First-principles data

## WSnS2Se2, Te substituting for Se (2-fold site) in a sheet, 8.33% Te
r²SCAN results
remark: doubtful
workfunction: 5.8 eV

## Si55PC8 in Cm, No. 8
GGA-PBEsol results
DOS within ~0.4 eV of EF: 0.132 states/eV per atom

## BaCaZnBi2 (100) in Cmc2_1, No. 36, 9.5 Å thick layer
r²SCAN results
specific surface energy: 0.6 J/m2

## CrAsS4 in C2/m, No. 12
rVV10 results
calculated band gap: 0.0 eV

## Mg2Ag3In (11-20) in P-3m1, No. 164, 7.0 Å thick layer
DFT-LDA results
workfunction: 4.4 eV

## WZnAl2 in I-4m2, No. 119
PET-MAD-S 1.6 (machine-learned potential) results
remark: without LO-TO splitting
highest-frequency Γ mode without LO–TO splitting: 359 cm⁻¹

## NaLiMnIBr3 in P1, No. 1
r²SCAN results
reciprocal of the direction-averaged inverse hole effective mass: 2.761 m0
polycrystalline shear modulus in the Voigt-Reuss-Hill approximation: 2.73 GPa
VRH-averaged elastic modulus E: 7.19 GPa
largest on-site spin moment: 4.491 Bohr magnetons
Poisson's ratio νH in the Hill approximation: 0.317
polycrystalline longitudinal sound velocity: 1.777 km s⁻¹

## Na2LaBiTe4 in P2/m, neutral La-on-Na antisite (site 2 of 2), 32-atom cell
DFT-LDA results
calculated largest eigenvalue gap in the neighborhood of the Fermi level: 1.359 eV
calculated E_LUMO − E_HOMO: 0.000 eV

## Sc8P4Se3S in Fmm2, No. 42
r2SCAN+rVV10 results
remark: doubtful: it includes the strain energy of another functional's geometry
ΔE_mix vs. Pmmn Sc2PSe and Pmmn Sc2PS: 3.303 meV atom⁻¹

## TiCo (001) in Cmcm, No. 63, 7.9 Å thick layer
GGA-PBEsol results
workfunction: 4.4 eV

## CrSCl in P3m1, No. 156, 2D form, layer count 1
rVV10 results
remark: doubtful
VBM depth below vacuum: 6.4 eV

## CaPtP (110) in P2_13, No. 198, 8.7 Å thick layer
r²SCAN results
specific surface energy: 1.0 J/m2

## Ga4Al3P7 in Imm2, No. 44, In at the Ga position (site 2 of 2), on 1 of 8 sublattice sites
r²SCAN results
substitutional energy: 0.4 eV

## Nb4SnC2P (11-20) in P-6m2, No. 187, 6.5 Å thick layer
r²SCAN results
workfunction: 4.0 eV

## SrRhGe3 (100) in I4mm, No. 107, 4.4 Å thick layer
HSE results
DOS within ~0.2 eV of EF: 0.487 states/eV per atom

## SrAuO2 in C2/m, No. 12, neutral O vacancy (5-fold site), 24-atom supercell, referenced to the pure elements
DFT-LDA results
remark: doubtful: it includes the strain energy of another functional's geometry
defect formation enthalpy ΔHf: 3.0 eV